{"compound": "Cu4/H-Si(110), with one H on every top Si atom", "system": "lowest total energy among the structures sampled, no cluster-surface reaction", "method": "HSE06+D3(BJ)//r2SCAN+rVV10", "remark": "the same calculation in r2SCAN+rVV10 missed its lab check; rests on an intact structure that is metastable against reacting with the surface", "binding energy per atom against isolated adatoms (positive if bound) [eV]": 0.73, "binding energy per atom against free atoms (positive if bound) [eV]": 2.02, "energy to split into adsorbed clusters of 2 and 2 atoms [eV]": 1.53}
{"compound": "6-atom Cu cluster on α-SiO2(101) (cristobalite) with a surface F density of 4.9 nm⁻²", "system": "lowest total energy among the structures sampled, no cluster-surface reaction", "method": "rev-vdW-DF2", "remark": "the same calculation in r2SCAN+rVV10 missed its lab check", "binding energy per atom against isolated adatoms (positive if bound) [eV]": 1.81, "energy per atom relative to the bulk metal [eV]": 1.65, "binding energy per atom against free atoms (positive if bound) [eV]": 1.95, "energy to split into adsorbed clusters of 4 and 2 atoms [eV]": 2.35, "energy to split into adsorbed clusters of 3 and 3 atoms [eV]": 3.48}
{"compound": "Sn_6/TiN(100) (clean surface)", "system": "lowest total energy among the structures sampled, no cluster-surface reaction", "method": "DFT (PBEsol)", "remark": "the same calculation in r2SCAN+rVV10 missed its lab check; a larger cell may hold a lower, longer shape", "binding energy per atom against isolated adatoms (positive if bound) [eV]": 0.31, "energy to detach one atom as an isolated adatom [eV]": 0.29, "energy to split into adsorbed clusters of 4 and 2 atoms [eV]": -0.05, "energy to split into adsorbed clusters of 3 and 3 atoms [eV]": 0.32}